r2SCAN run on amorphous InGaZnO4 (cooled at 270 K/ps), In atom (bonded to 4 O and 1 H; to 5 O without the defect; 1.95 Å from the defect) at an O vacancy holding one H (charge +1; as H on metal; the missing O was bonded to 2 In and 1 Zn; nearest metals Zn at 1.9 Å, In at 2.1 Å, In at 2.3 Å, Ga at 3.2 Å and Ga at 3.3 Å) (remark: not checked against measurements; a learned potential made the glass; without the cell's charged background, about 0.2 eV higher per unit of positive charge; with the core hole its sign may differ) finished: initial-state contribution to the In 1s binding energy shift from the average over In atoms in the defect-free film = 0.22 eV, defect-induced initial-state shift in the In 1s binding energy of the same atom = 0.69 eV